First-principles data

At the HSE06 level, Ga2SeS in P2/m (-1% uniaxial strain along [010]) shows a computed min. direct gap of 2.654 eV. At the PBEsol level, the Ti-Pd compound TiPd in P4/nmm (in the unit cell of TiAg) shows a B0 of 92 GPa.